Computed values

We ran ωB97M-V/SMD//B3LYP-D4 on the second transition state in the aqueous oxidation of the Si-H bond of Si(SiH3)F2-H (a cluster model of silicon) by H2O2 (3 further explicit waters, etchant at 1 mol/L, multistep oxidation; at this point: H-O forms, Si-H breaks, O-O breaks and H transfer) (remark: probably too high, as this functional overestimates saddles with a long O-O bond) and found that its Si-H Wiberg bond order (bond to the leaving group) is 0.53, its intrinsic atomic orbital charge on the central Si is 1.40 e and its intrinsic atomic orbital charge on the leaving H is -0.17 e.
We ran binary-encounter-Bethe (BEB) theory on Hartree-Fock orbitals with an ωB97M-V threshold on gaseous MoCpBr2 (name: dibromo(cyclopentadienyl)molybdenum) (remark: not checked against measurements; Hartree-Fock's electronic state may differ from DFT's) and found that its electron-impact ionization rate coefficient (Maxwellian electrons, kT = 2 eV) is 9.4e-16 m³/s, its electron-impact ionization rate coefficient (Maxwellian electrons, kT = 3 eV) is 6.6e-15 m³/s, its electron-impact ionization rate coefficient (Maxwellian electrons, kT = 5 eV) is 3.8e-14 m³/s and its electron-impact ionization rate coefficient (Maxwellian electrons, kT = 10 eV) is 1.8e-13 m³/s.
When the gas-phase dissociative electron attachment e⁻ + BMe2(OSiH3) → BMe(OSiH3)⁻ (rearranged) + CH3 is calculated with PBE0-D3(BJ)//ωB97X-D3(BJ) (remark: not checked against measurements), the thermochemical threshold energy at 0 K is 2.42 eV.
When gaseous PtF (name: platinum monofluoride) is calculated with ωB97M-V//ωB97X-D3(BJ), the Pt 6s share of the extra electron's orbital in the relaxed anion is 58 %, the Pt 5d share of the extra electron's orbital in the relaxed anion is 39 % and the root-mean-square radius of the extra electron's orbital in the relaxed anion is 1.6 Å.
We ran DD-r2SCAN on substitutional B neighboring substitutional B in cubic diamond (C) (global-minimum configuration found for each charge state) and found that its lowest principal value of the elastic dipole (positive if it expands the crystal) (charge -1, Fermi level at the valence band top) is 7.2 eV, its middle principal value of the elastic dipole (positive if it expands the crystal) (charge -1, Fermi level at the valence band top) is 13.5 eV and its highest principal value of the elastic dipole (positive if it expands the crystal) (charge -1, Fermi level at the valence band top) is 13.5 eV.
We ran rev-vdW-DF2 on the splitting of surface-bound SiN into adsorbed nitrogen and silicon atoms on Al/Co-terminated CoAl(110) and found that its N-Si distance in the transition state (breaking bond) is 2.46 Å, its magnitude of the transition state's imaginary frequency (rigid slab) is 102 cm-1, its net Bader charge on the adsorbate in the transition state is -1.54 e and its zero-point correction to the forward barrier is -0.03 eV.
When wurtzite GaN with Mg on 25% of the cation sites and Ti on 25% of the cation sites (stress-free, one quasi-random Ga24Mg12Ti12N48 cell) is calculated with DFT-PBEsol (remark: not checked against measurements), the static permittivity perpendicular to c (at fixed strain) is 11.75 and the static permittivity along c (at fixed strain) is 13.71.
When the first intermediate in the aqueous cleavage of the Si-Si bond of Si(SiH3)2(OH)-SiH3 (a cluster model of silicon) by OH⁻ (1 further explicit water, etchant at 1 mol/L, associative path; at this point: adduct) is calculated with ωB97M-V/SMD//B3LYP-D4, the Si-Si Wiberg bond order (bond to the leaving group) is 0.90, the intrinsic atomic orbital charge on the central Si is 0.80 e and the intrinsic atomic orbital charge on the leaving Si is 0.27 e.
We ran transition-state theory on r2SCAN+rVV10 on the reaction MoO2(acac)2 → MoO(acac)2* + O* (MoO2(acac)2 = bis(acetylacetonato)dioxomolybdenum) at a full inhibitor layer of acetic acid (bound by AcOH → C2H3O* + O* + ½ H2; 3.9 per nm²) on bare Mo(110) (1.54 nm² cell, gas at 10 Pa) (remark: not checked against measurements; other bonds change too; with estimated vibrations) and found that its log10 of the reverse rate constant in s⁻¹ (250 °C) is 5.7.
We ran scalar-relativistic CCSD(T) on an isolated neutral N–Nb atom pair (for the lowest-energy unrestricted determinant found) (remark: less sure, as one determinant describes the pair poorly; unlike r2SCAN's) and found that its net number of unpaired spins (0.8 Å apart) is 2.
We ran rev-vdW-DF2 on subsurface P_i beneath Al/Sc-terminated Al3Sc(111) (energetically most favourable site 2.15–4.3 Å into the slab, at 1.1 P atoms per square nanometre) (remark: a host atom moved far off its site; metastable, as a structure with a displaced host atom lies over 1 eV lower) and found that its largest displacement of a host atom is 1.21 Å and its strain energy of the host lattice is 2.42 eV.
We ran r2SCAN with HSE06 band edges on Zr-site Ga in lead zirconium titanium oxide (Pb2ZrTiO6) in R3m (remark: the host's gap is unsure; the carriers probably lie mostly on the host's atoms; this method missed its lab check) and found that its transition level above valence band (+1/-1) is 0.30 eV and its transition level below conduction band (+1/-1) is 3.58 eV.
When the gas-phase dissociative ionization e⁻ + AuMe(N2) → Au(N2)⁺ (rearranged) + CH3 + 2 e⁻ is calculated with PBE0-D3(BJ)//ωB97X-D3(BJ) (remark: not checked against measurements), the thermochemical threshold energy at 0 K is 11.32 eV.
We ran r2SCAN-D4//ωB97X-D3(BJ) on gaseous SiMe(SH) (name: methyl(sulfanyl)silicon) (remark: not checked against measurements) and found that its vertical ionization energy is 8.39 eV, its adiabatic ionization energy is 7.97 eV, its vertical electron affinity is 0.48 eV, its adiabatic electron affinity is 0.72 eV and its anion vertical detachment energy is 0.81 eV.
We ran harmonic transition-state theory on r2SCAN+rVV10//rev-vdW-DF2 on I scission step SiI3OC(CH3)(CHC(CH3)(O))* → SiI2OC(CH3)(CHC(CH3)(O))* + I* on the Si termination of CoSi2(111) (remark: the same calculation in rev-vdW-DF2 missed its lab check on barriers; a lower, chelated state may have been missed) and found that its log10 of the forward rate constant in s⁻¹ (200 °C) is 8.8, its log10 of the forward rate constant in s⁻¹ (300 °C) is 9.6 and its log10 of the forward rate constant in s⁻¹ (400 °C) is 10.1.
When the etch reaction LaCl3(s) + 3 H2(g) → LaH3(g) + 3 HCl(g) of LaCl3(s) in P63/m is calculated with rev-vdW-DF2//r2SCAN+rVV10 (remark: only r2SCAN+rVV10 has a lab check's verdict), the overall reaction energy per atom removed is 10.51 eV.
We ran r2SCAN-D4//ωB97X-D3(BJ) on the gas-phase ion-pair formation e⁻ + AsMe2(NHMe) → AsMe(NHMe)⁺ + CH3⁻ + e⁻ (remark: not checked against measurements) and found that its thermochemical threshold energy at 0 K is 9.08 eV.
We ran DFT-r2SCAN on N on C's site with added H near the interface of SiO2 on 4H-SiC(11-20) (2.4 Å into the 4H-SiC from interface 1) (remark: one site in one model; shallow levels aren't counted; the passivant doesn't stay bonded at the defect) and found that its stable charge across the gap of 4H-SiC is 0.00 e.
We ran r2SCAN+rVV10 on one Cr atom on free-standing pristine monolayer 1H-MoSe2 (where it lands) (remark: this method missed its lab check) and found that its distance from the sheet's mid-plane is 3.31 Å.
We ran rev-vdW-DF2//r2SCAN+rVV10 on the reaction C6H11* + H2 → C6H12 + H* at a full inhibitor layer of 3-hexyne (bound by hexyne + H* → C6H11*; 2.5 per nm²) on amorphous HfO2 with 6.7 OH per 100 Å² of surface (cell footprint 1.19 nm²) (remark: r2SCAN+rVV10 missed its lab check on layers' densities and losses; a higher saddle may lie on the way; one patch of a glass that a learned potential made) and found that its activation barrier (from the adsorbed state) is 2.90 eV and its transition-state energy (relative to the separated reactants) is 2.83 eV.
When a Cl atom (bonded to Si of the surface; one of 3 alike) of reacted InCl3 (split into In (on Ni) and 3 × Cl (on Si)) on bare (010) surface of NiSi (space group Pnma, b < a and b < c) (coverage 0.89 × 10¹⁴ cm⁻²) is calculated with RPBE ΔSCF on r2SCAN+rVV10 geometries (remark: its lab check passed, but had no case like this; the thin slab distorts; the surface is metastable, as it has a lower form; other products may be lower), the core-level Cl 2p3/2 binding energy (from the Fermi level, calibrated to one measured line) is 198.85 eV.
When Al(N(CH3)2)3 adsorbed on Al/Rh-terminated RhAl(110) is calculated with r2SCAN+rVV10//rev-vdW-DF2 (remark: the same calculation in rev-vdW-DF2 missed its lab check on binding energies), the harmonic free energy of adsorption at 10 Pa (200 °C) is -1.41 eV, the harmonic free energy of adsorption at 10 Pa (300 °C) is -1.11 eV and the harmonic free energy of adsorption at 10 Pa (400 °C) is -0.81 eV.
When the initial uptake of HfCl4 after the inhibitor benzotriazole (100 Pa; a full layer wherever it stays) on bare W(110) versus amorphous SiO2 with 4.1 OH per nm² (precursor at 10 Pa) is calculated with transition-state theory on r2SCAN+rVV10 (no better than guessing on published processes) (remark: this method missed its lab check on sticking probabilities; first steps on ideal surfaces, not a film's selectivity; one patch of a glass that a learned potential made; the limits are for a further step that takes 1 s or no time; the slab has a lower form; this approach missed its lab check on selectivity; uptake on SiO2 may be too low; uptake on W(110) may be too high), the lower limit of log10 of the uptake rate on W(110) over that on SiO2 (350 °C) is -0.8 and the upper limit of log10 of the uptake rate on W(110) over that on SiO2 (350 °C) is 2.0.
When gaseous imidazole is calculated with ωB97M-V without VV10//ωB97X-D3(BJ), the dipole moment is 3.77 D and the mean static electronic polarizability is 7.21 Å³.